PdZn11 [P63/mmc] / r2SCAN meta-GGA / formation energy from the elements: -0.14 eV per atom
Ru3Au5 [Cmcm, no. 63] / r2SCAN meta-GGA / formation energy from the elements: 0.04 eV per atom
K5SiN3 [P-1, no. 2] / r2SCAN meta-GGA / formation energy from the elements: -0.37 eV per atom
BaMnSbSe4 [C2, no. 5] / r2SCAN meta-GGA / formation energy from the elements: -1.04 eV per atom
NiSi3 [R-3m, no. 166] / r2SCAN meta-GGA / formation energy from the elements: -0.21 eV per atom
Bi3Fe2SbO10 [Pnnm, no. 58] / r²SCAN+U+rVV10 / formation energy from the elements: -1.56 eV per atom
GAG [Ia-3d, no. 230] / r2SCAN meta-GGA / formation energy from the elements: -3.52 eV per atom
FeSn2Sb [I4_1/acd, no. 142] / r2SCAN meta-GGA / formation energy from the elements: 0.17 eV per atom
TiRuTeO7 [P2_1/c, no. 14] / r²SCAN+rVV10 / formation energy from the elements: -1.73 eV per atom
CuMg4Mo6N12 [P312, no. 149] / DFT (PBEsol) / formation energy from the elements: -0.75 eV per atom
Mo3CrC3 [Pmm2, no. 25] / r2SCAN meta-GGA / formation energy from the elements: -0.12 eV per atom
Lu2ZrO5 [P-1, no. 2] / r2SCAN meta-GGA / formation energy from the elements: -3.81 eV per atom
ReB2-type MnB2 [P63/mmc] / r2SCAN meta-GGA / formation energy from the elements: -0.23 eV per atom; vs measured: MnB2 (hexagonal, P6/mmm): formation enthalpy -94.1 kJ/mol (298.15 K)
Ag3NSeO3 [R3c] / HSE06 hybrid DFT / formation energy from the elements: -0.03 eV per atom
CaSiAs2S6 [R-3, no. 148] / r2SCAN meta-GGA / formation energy from the elements: -0.69 eV per atom
FeZnGa [C2/m, no. 12] / r2SCAN meta-GGA / formation energy from the elements: 0.06 eV per atom
NiSc2SbO6 [R3, no. 146] / r²SCAN+U+rVV10 / formation energy from the elements: -2.67 eV per atom
Ni2Co3V3B9N9Cl16 [P3m1, no. 156] / r²SCAN+rVV10 / formation energy from the elements: -1.34 eV per atom
NiTe7O15 [P1, no. 1] / HSE06+D3 / formation energy from the elements: -0.95 eV per atom
MgFe2Ni3Sb3 [P63mc] / r2SCAN meta-GGA / formation energy from the elements: -0.05 eV per atom
HfSi2N4 [Cc] / r2SCAN meta-GGA / formation energy from the elements: -1.36 eV per atom
LaY3O6 [Ia-3], no spin / r²SCAN+rVV10 / formation energy from the elements: -3.85 eV per atom
MgSc3GeN5 [R3m] / r2SCAN meta-GGA / formation energy from the elements: -1.40 eV per atom
Li3Ti3SbTe4 [R3m, no. 160] / r2SCAN meta-GGA / formation energy from the elements: -0.84 eV per atom
kotulskite (palladium monotelluride) / r2SCAN meta-GGA / formation energy from the elements: -0.35 eV per atom; vs measured: formation enthalpy -37.7 kJ/mol (kotulskite, 298.15 K)
Fe3CuAl4 [I4/mmm, no. 139] / r2SCAN meta-GGA / formation energy from the elements: -0.23 eV per atom
Re4OsC [R-3m] / r2SCAN meta-GGA / formation energy from the elements: 0.22 eV per atom
Ba4Ag2PbBi2Te4Se2 [R-3m, no. 166] / r²SCAN+rVV10 / formation energy from the elements: -1.19 eV per atom
BiSc3O6 [Ia-3, no. 206] / r²SCAN+rVV10 / formation energy from the elements: -3.18 eV per atom
monoclinic TlGaSe2 [C2/c] / r2SCAN meta-GGA / formation energy from the elements: -0.69 eV per atom
Fe2SnGe [P6/mmm, no. 191] / r2SCAN meta-GGA / formation energy from the elements: 0.05 eV per atom
AgFe2F8 [Pmna, no. 53] / r²SCAN+U / formation energy from the elements: -2.22 eV per atom